DFT results

## LiSr3Ru2O9 in No. 147, Ba substitutional on Sr (site 1 of 2), 1-in-9 replacement
optB88-vdW results
remark: doubtful: it includes the strain energy of another functional's geometry
substitutional energy: 0.17 eV

## Ba2MgGa7 in No. 115, Sn substitutional on Mg, 1-in-4 replacement
SCAN+rVV10 results
remark: doubtful: it includes the strain energy of another functional's geometry
substitutional energy: -0.16 eV

## K2ScBiTe4 in No. 10, I substitutional on Te (next to 2 Bi, 3 K and 1 Sc), 1-in-16 replacement
r2SCAN results
remark: doubtful
substitutional energy: 0.42 eV

## MgIrCoAl in No. 216, Zn substitutional on Co, 1-in-8 replacement
r2SCAN results
substitutional energy: -0.54 eV

## InGa2Al3Sb6 in No. 8, Hg substitutional on Ga (site 2 of 2), 1-in-6 replacement
PET-MAD-S 1.6+D3(BJ) (machine-learned potential) results
substitutional energy: 0.87 eV

## UNiB4 in No. 139, P substitutional on B (3-fold site), 1-in-32 replacement
vdW-DF2 results
remark: doubtful: it includes the strain energy of another functional's geometry
substitutional energy: 1.10 eV

## Sc3Co2Ga in P4/mmm, Ni substituting for Co, 1 in 8
PBEsol results
substitutional energy: -0.26 eV

## BaAg2SnS2Se2 in No. 5, P substitutional on Se, 1-in-8 replacement
PBEsol results
substitutional energy: 1.31 eV

## CdSiP2 in I-42d, Se substituting for Cd, 1 in 10
PBEsol results
substitutional energy: 1.93 eV

## delta-molybdenum mononitride in No. 186, Sc substitutional on Mo (site 1 of 2), 1-in-16 replacement
r2SCAN results
remark: doubtful: a reported test of magnetic order or of stability may not show what is said of it
substitutional energy: -2.35 eV

## cubic hafnium pyrovanadate in No. 205, Zr substitutional on vanadium, 1-in-8 replacement
SCAN+rVV10 results
remark: doubtful: it includes the strain energy of another functional's geometry
substitutional energy: 0.86 eV

## Hf8Al2C3N3 in No. 164, P substitutional on N (site 2 of 2), 1-in-9 replacement
r2SCAN results
remark: doubtful
substitutional energy: 2.59 eV